## ZrNi2Cu(100) (#139), film 3.8 angstroms in thickness
DFT-PBEsol results
WF: 3.96 eV

## Ru2RhNi2Al5 (P4mm), (110) surface, 8.4 Å film
DFT-PBEsol results
WF: 4.83 eV

## MnP-type FeAs(001), film 11.8 angstroms in thickness
DFT-r2SCAN results
remark: not the ground state; doubtful
WF: 4.91 eV

## D019 La3Al(0001), film 13.4 angstroms in thickness
r2SCAN+SOC results
WF: 3.15 eV

## Bi2S2Se, substitutional bromine on the selenium site in a sheet, 1 out of 7
DFT-PBEsol results
WF: 4.78 eV

## SrLaIn(10-10) (#194), film 9.7 angstroms in thickness
DFT-HSE06 results
remark: doubtful: the k-mesh, or the interpolation on it, may be too coarse
WF: 3.26 eV

## W8Mo (I4/mmm), (110) surface, 6.7 Å film
DFT-HSE06 results
WF: 5.00 eV

## ZnAl3(110) (#123), film 6.0 angstroms in thickness
DFT-r2SCAN results
WF: 4.57 eV

## YZn2Ga, (10-10) surface slab, thickness ≈ 7 Å, indices referred to the ordered cell, La substituted for the outermost Y
DFT-PBEsol results
WF: 2.85 eV

## CuGaAl(100) (#129), film 22.4 angstroms in thickness
optB88-vdW results
WF: 4.76 eV

## Mg4Rh2SnGe(11-20) (#187), film 11.0 angstroms in thickness
AM05 results
WF: 3.84 eV

## BaCu2Al (Pmmn), (010) surface, 3.5 Å film
DFT-HSE06 results
remark: doubtful
WF: 3.58 eV

## Nb2V2C3(001) (#12), film 14.9 angstroms in thickness
DFT-PBEsol results
WF: 3.83 eV

## Zr2NiP2 (P63/mmc), (10-10) surface, 9.7 Å film
DFT-r2SCAN results
WF: 3.72 eV

## Ag5Cu4(10-11) (#164), film 9.5 angstroms in thickness
GAM results
WF: 4.08 eV

## YSc2Al6(10-10) (#191), film 20.1 angstroms in thickness
HSE12s results
WF: 4.35 eV

## MgHfZrAg (P4mm), (110) surface, 8.9 Å film
mTASK results
WF: 3.19 eV

## BaPdIn(001) (#12), film 17.1 angstroms in thickness
HISS results
WF: 2.28 eV

## TaPdZn2(110) (#123), film 10.1 angstroms in thickness
HSE12 results
WF: 4.47 eV

## PdNi2Sn4 (C2/m), (001) surface, 5.1 Å film
DFT-HSE06 results
WF: 4.41 eV

## TaCu2(11-20) (#191), film 8.4 angstroms in thickness
DFT-PBEsol results
WF: 5.05 eV

## V4Rh(001) (#12), film 7.9 angstroms in thickness
DFT-PBEsol results
WF: 3.97 eV

## Sn5Se5S(100) (#12), film 12.2 angstroms in thickness
DFT-HSE06 results
WF: 5.30 eV

## HfZrCSi(110) (#123), film 10.0 angstroms in thickness
DFT-PBEsol results
WF: 4.54 eV

## MgSc3Ir2, (110) film, about 9 Å thick (on the ordered crystal's own axes), with Rh for the outermost Ir
HISS results
WF: 3.79 eV

## Cu2Te (#63), nanosheet, 1 monolayer
DFT (LDA) results
WF: 4.42 eV

## HfVO4 (Pmmm), (100) surface, 7.7 Å film
DFT-PBEsol results
WF: 4.09 eV

## ZrVAg (P4/nmm), (101) surface, 11.8 Å film
DFT-r2SCAN results
WF: 3.92 eV

## YScPd2Ga2 (P-3m1), (11-20) surface, 6.6 Å film
WC results
WF: 3.67 eV

## La2PdIn2(010) (#12), film 6.0 angstroms in thickness
r2SCAN+SOC results
WF: 3.08 eV

## YPtAg, (010) film, about 14 Å thick (on the ordered crystal's own axes), with Lu for the outermost Y
WC results
WF: 2.54 eV

## Ti3Pd3Ge2Si(10-10) (#189), film 11.3 angstroms in thickness
AM05 results
WF: 3.37 eV